DFT results

Hf1 Mo2 S8 in C2/m, No. 12 by rSCAN => calculated band gap 0.00 eV
Ba2 In1 Sn1 in Cm, No. 8 by HSE06 => calculated band gap 0.00 eV